## MgB4 (Pnma), Fe substituting for B (6-fold site), 1 in 32
r2SCAN+rVV10 results
calculated occupied-unoccupied gap: 0.000 eV